HfO2 in Pca2_1, point defect Sr_Hf, net spin 1 μB at charge +1 and 0 μB at charge 0 by DFT-HSE06 (remark: the same atoms are lower as another defect; from an extrapolated curve; such barriers missed their lab check, and real ones can be far lower) → height of the crossing point above the initial-state minimum in the configuration coordinate diagram, hole capture at q = 0 0.05 eV, Marcus activation energy for hole capture by the defect in charge state 0 0.06 eV
Si, N_Si-Al_Si, net spin 0 μB at charge 0 and 1 μB at charge -1 by DFT-HSE06 (remark: such barriers missed their lab check, and real ones can be far lower) → classical barrier for electron capture at charge state 0 (configuration-coordinate diagram) 0.12 eV
GaN, point defect Fe_i, net spin 4 μB at charge +2 and 3 μB at charge +1 by DD-r2SCAN (remark: from an extrapolated curve; such barriers missed their lab check, and real ones can be far lower) → height of the crossing point above the initial-state minimum in the configuration coordinate diagram, hole capture at q = +1 0.91 eV
ZrHfO4 in Pc, V_O-Si_Hf, on the O site with 2 Hf + 1 Zr neighbours at a mean 2.11 Å, net spin 1 μB at charge +1 and 0 μB at charge 0, in a metastable form at charge +1 by DFT-r2SCAN (remark: it has rearranged away from the named sites; one charge is never the lowest (negative U); the host also self-traps holes; such barriers missed their lab check, and real ones can be far lower) → height of the crossing point above the initial-state minimum in the configuration coordinate diagram, hole capture at q = 0 0.13 eV, Marcus activation energy for hole capture by the defect in charge state 0 0.08 eV
4H-SiC in P63mc, Mg on Si's site next to Si on C's site, on the hexagonal site of Si and the quasi-cubic site of C, net spin 2 μB at charge +2 and 1 μB at charge +1, in a metastable form at charge +2 by HISS (remark: it has rearranged away from the named sites; one charge is never the lowest (negative U); from an extrapolated curve; such barriers missed their lab check, and real ones can be far lower) → classical barrier for electron capture at charge state +2 (configuration-coordinate diagram) 1.63 eV
α-Al2O3, point defect Mn_Al, net spin 4 μB at charge 0 and 5 μB at charge -1 by DD-r2SCAN (remark: such barriers missed their lab check, and real ones can be far lower) → classical barrier for electron capture at charge state 0 (configuration-coordinate diagram) 2.23 eV, Marcus barrier for electron capture in charge state 0 2.14 eV, Marcus activation energy for hole capture by the defect in charge state -1 1.14 eV